DFT results

Task: estimate the ωB97M-V/SMD//B3LYP-D4 result for the first transition state in the aqueous cleavage of the Si-O bond of SiF3-OTi(OH)3 (a cluster model of a silicate of Ti) by HF2⁻ (3 further explicit waters, etchant at 1 mol/L, associative path; at this point: Si-F forms and H transfer).
Answer: bond order (Wiberg) of the Si–O linkage to the departing fragment 0.89, q$_{IAO}$(central Si) 2.06 e, leaving O atom charge (IAO) -0.97 e and forming-bond Si–F Wiberg index 0.13

Task: estimate the ωB97M-V/SMD//B3LYP-D4 result for the intermediate in the aqueous cleavage of the Si-O bond of Si(C(CH3)3)(OH)2-OSiH3 (a cluster model of a low-k film or a silane's monolayer) by water (3 further explicit waters, in pure water, associative path; at this point: adduct).
Answer: bond order (Wiberg) of the Si–O linkage to the departing fragment 0.55, q$_{IAO}$(central Si) 1.73 e and leaving O atom charge (IAO) -1.04 e

Q: What does ωB97M-V/SMD//B3LYP-D4 give for the second transition state in Si-O bond breaking of Si(OH)F$_{2}$-OSiH$_{3}$ (a SiO$_{2}$ cluster) by H$_{3}$O⁺-driven acid hydrolysis in water (1 further explicit water, etchant at 1 mol/L, associative path; at this point: H transfer)?
A: The bond order (Wiberg) of the Si–O linkage to the departing fragment is 0.47, the q$_{IAO}$(central Si) is 2.02 e and the leaving O atom charge (IAO) is -0.86 e.

Task: estimate the ωB97M-V/SMD//B3LYP-D4 result for the reaction intermediate for Si–O bond cleavage by OH⁻ in the SiO$_{2}$ cluster model Si(OH)$_{2}$F-OSiH$_{3}$ in aqueous solution (4 further explicit waters, etchant at 1 mol/L, associative path; at this point: adduct).
Answer: bond order (Wiberg) of the Si–O linkage to the departing fragment 0.53, q$_{IAO}$(central Si) 1.89 e and leaving O atom charge (IAO) -1.02 e